Simulation summary

Formula	Space group	System	Theory	Remark	Result
orthorhombic MnFe4Co3	Cmm2	biaxial ε∥ = +1.5%, (001) plane	PBE	doubtful	energy difference ΔE with respect to the unstrained lattice 5.307 meV atom⁻¹
trigonal MgCdZn8O10	P3m1	+1% uniaxial strain parallel to [1-100]	MACE-MPA-0 (machine-learned potential)	-	energy difference ΔE with respect to the unstrained lattice 0.420 meV atom⁻¹; uniaxial stress σ (positive in tension) 1.055 GPa
monoclinic Hf2ZrTiO8	Pm	+1.6% [010] uniaxial strain, lateral dimensions fixed	PET-MAD-S 1.6 (machine-learned potential)	-	energy difference ΔE with respect to the unstrained lattice 2.312 meV atom⁻¹; uniaxial stress σ (positive in tension) 4.115 GPa
monoclinic HfGe2Si3N8	C2	biaxial ε∥ = -3%, (001) plane	PBEsol	-	energy difference ΔE with respect to the unstrained lattice 25.19 meV atom⁻¹; ⟨σ∥⟩ (tension positive) -12.80 GPa
tetragonal TaNbCN	P4/mmm	biaxial ε∥ = +2.4%, (001) plane	MACE-MPA-0 (machine-learned potential)	-	energy difference ΔE with respect to the unstrained lattice 27.21 meV atom⁻¹; ⟨σ∥⟩ (tension positive) 15.51 GPa
rutile vanadium(IV) oxide	P4_2/mnm	biaxial ε∥ = -1.2%, (110) plane	PBEsol	doubtful	energy difference ΔE with respect to the unstrained lattice 5.558 meV atom⁻¹
WMoS4	P-6m2	+5.4% shear strain between [1-100] and [0001]	PET-OMAD-S+D3(BJ) (machine-learned potential)	-	energy difference ΔE with respect to the unstrained lattice 3.102 meV atom⁻¹; shearing stress (τ) 0.701 GPa
stannite Cu2ZnGeTe4	-	(001)-plane biaxial strain: +2.4%, cell clamped out of plane	LDA	-	energy difference ΔE with respect to the unstrained lattice 11.42 meV atom⁻¹; ⟨σ∥⟩ (tension positive) 2.883 GPa
orthorhombic SiGe	Pmna	biaxial ε∥ = -3%, (001) plane	r2SCAN	-	energy difference ΔE with respect to the unstrained lattice 21.30 meV atom⁻¹; ⟨σ∥⟩ (tension positive) -5.452 GPa
monoclinic HfZrTi2S8	Pm	(001)-plane biaxial strain: -3.6%, cell clamped out of plane	PBEsol	-	energy difference ΔE with respect to the unstrained lattice 31.56 meV atom⁻¹; ⟨σ∥⟩ (tension positive) -8.352 GPa
WTe2	-	sheet, +1.6% uniaxial strain in its plane, at right angles to a shortest lattice vector	PBEsol	-	energy difference ΔE with respect to the unstrained lattice 2.423 meV atom⁻¹; 2D uniaxial stress σ (positive in tension) 1.454 N/m
rhombohedral GaScAl2O6	R3	biaxial ε∥ = +1%, (0001) plane	PBEsol	-	energy difference ΔE with respect to the unstrained lattice 2.637 meV atom⁻¹; ⟨σ∥⟩ (tension positive) 4.756 GPa
rock-salt titanium(III) nitride	-	-3.6% [111] uniaxial strain, lateral dimensions fixed	SevenNet-0 (machine-learned potential)	-	energy difference ΔE with respect to the unstrained lattice 16.92 meV atom⁻¹; uniaxial stress σ (positive in tension) -16.06 GPa
rhombohedral Mg3ZnO4	R-3m	+0.5% uniaxial strain parallel to [0001]	PBE	-	energy difference ΔE with respect to the unstrained lattice 0.201 meV atom⁻¹
trigonal Cd3S2Se	P3m1	(0001)-plane biaxial strain: -3%, cell clamped out of plane	Stillinger-Weber (force field)	-	energy difference ΔE with respect to the unstrained lattice 21.95 meV atom⁻¹; ⟨σ∥⟩ (tension positive) -4.778 GPa
rhombohedral KBe2BO3F2	R-3c	+2.4% uniaxial strain parallel to [0001]	r2SCAN	-	energy difference ΔE with respect to the unstrained lattice 0.063 meV atom⁻¹; uniaxial stress σ (positive in tension) 0.614 GPa